Compound  Symmetry  System  Theory  Result
MgAl3As3Te  P3m1  -  r2SCAN+rVV10  volume 23.6 Å³/atom
TaW$_{2}$Ga$_{2}$B$_{4}$  Immm, no. 71  (010)-oriented surface  r2SCAN  surface energy 1.31 J/m2